Q: What does r2SCAN shifted to the HSE06 gap with spin–orbit coupling give for Bi<sub>2</sub>CaSr<sub>2</sub> (Ibam, no. 72)?
A: The refractive index at long wavelengths is 3.14, the electronic permittivity is 9.83, the refractive index at 589 nm is 3.59, the birefringence at long wavelengths is 0.150, the birefringence at 589 nm is 0.587 and the onset of direct absorption at 1 per μm is 0.98 eV.

Q: What does r2SCAN shifted to the HSE06 gap give for Mo<sub>2</sub>LiK<sub>3</sub>O<sub>8</sub> (P-3m1, no. 164)?
A: The refractive index at long wavelengths is 1.81, the electronic permittivity is 3.28, the refractive index at 589 nm is 1.85, the birefringence at long wavelengths is 0.040, the birefringence at 589 nm is 0.042 and the Abbe number is 34.